Computed values

[HSE06] rock-salt magnesium monoxide, (Ga_{Mg}–V_{Mg}) defect complex, charge +2, spin 3/2, about C2v symmetry, nucleus: Mg with 6 O at 2.03 to 2.20 Å, 4.78 Å from the atom with the most spin, mean of 2 alike (remark: the isotropic part lacks core polarization): magnesium-25 hyperfine interaction along the principal axis of weakest coupling = 1.00 MHz, ²⁵Mg HFC principal component Aii (middle in magnitude) = 1.66 MHz, ²⁵Mg HFC principal component Aii (largest in magnitude) = 1.66 MHz
[HSE06] BN (F-43m), Be on B's site next to Mg on B's site, charge -1, spin 1/2, about Cs symmetry, nucleus: Mg with 4 N at 1.82 to 1.85 Å, part of the defect, 1.85 Å from the atom with the most spin (remark: the isotropic part lacks core polarization): magnesium-25 hyperfine interaction along the principal axis of weakest coupling = 4.60 MHz, ²⁵Mg HFC principal component Aii (middle in magnitude) = 4.66 MHz, ²⁵Mg HFC principal component Aii (largest in magnitude) = -7.63 MHz